Computed values

Y6NiIr5 [Cmmm] by r2SCAN -> yttrium 4d density of states at the Fermi energy per eV per yttrium atom 0.22, nickel 3d density of states at the Fermi energy per eV per nickel atom 0.47, iridium 5d density of states at the Fermi energy per eV per iridium atom 0.35
RhIrCu [P4/nmm], 193Ir Mössbauer spectrum by r2SCAN -> Ir isomer shift relative to Ir metal 0.36 mm/s
Zr5Mn [Cmmm] by r2SCAN -> 11 component of the elastic stiffness tensor in Voigt notation 181 GPa, 12 component of the elastic stiffness tensor in Voigt notation 69.6 GPa, 13 component of the elastic stiffness tensor in Voigt notation 66.5 GPa, 22 component of the elastic stiffness tensor in Voigt notation 176 GPa, 23 component of the elastic stiffness tensor in Voigt notation 64.7 GPa, 33 component of the elastic stiffness tensor in Voigt notation 198 GPa
Li2CaNpF8 [C2] by r2SCAN -> atomic volume 12.3 Å³/atom
Ba3Ca13 [P-6m2] by r2SCAN -> crystal density 2.04 g cm⁻³
FrZnGaF6 [Imma] by r2SCAN shifted to the HSE06 gap -> photon energy hν at the 1 per micron onset of direct absorption 7.98 eV, calculated energy difference ΔE (absorption onset minus band gap) 1.62 eV, photon energy hν at the 10 per micron onset of direct absorption 8.57 eV, direct optical absorption coefficient α at λ = 589 nm 0.00 per μm, ideal solar cell efficiency for a 0.5 μm thick absorber with direct absorption only 0.0 %
Ba3Fe2GaO9 [P-3m1] by r2SCAN+U -> ε_2 at 0.5 eV excluding the intraband (Drude) term 23, ε_2 at 0.75 eV excluding the intraband (Drude) term 11, ε_2 at 1 eV excluding the intraband (Drude) term 12, ε_2 at 1.25 eV excluding the intraband (Drude) term 8.8, ε_2 at 1.5 eV excluding the intraband (Drude) term 6.6, ε_2 at 2 eV excluding the intraband (Drude) term 3.5
CsAcGeO4 [P2_1/m] by r2SCAN -> DOS effective mass m_d* of the conduction band 0.41 m_e, effective density of states in the conduction band at 300 K 6.7e+18 cm^-3, energy difference between the first and second conduction bands 1.46 eV, hole effective mass 3.2 m_e, hole density-of-states effective mass 5.8 m_e, 300 K effective density of valence-band states N_V 3.5e+20 cm^-3
La2MgPd4Al3 [P-4m2] by r2SCAN -> 400–700 nm absorption cross section per volume of a sphere in water in the small-particle limit 31 μm²/μm³, 700–1350 nm absorption cross section per volume of a sphere in water in the small-particle limit 5.0 μm²/μm³
CaZrBi2 [R-3m] by r2SCAN+rVV10 -> average volume of calcium atoms by Bader partitioning 15.0 Å3, average volume of zirconium atoms by Bader partitioning 17.2 Å3, average volume of bismuth atoms by Bader partitioning 43.0 Å3
LaIn2Ge [P4mm] by r2SCAN -> average interband contribution to Im(ε) in the 800–2500 nm range 27
C6PF15 [R-3] by HSE06 -> calculated smallest direct band-gap energy E_g,dir 6.30 eV, calculated energy gap including spin-orbit interaction 6.30 eV